Formula & Space group & System & Theory & Surface energy γ relative to the bulk crystal and gas-phase H$_{2}$ [J/m2] \\
\hline
Si2GeSn & R3m & (11-20) surface, 8.2 Å film, hydrogen-capped & DFT-PBE & 0.121 \\
SnGeSi$_{4}$ & Imm2 & (0 1 0) slab, d$_{slab}$ = 6.1 Å, hydrogen termination & PET-OMat-S (machine-learned potential) & 0.119 \\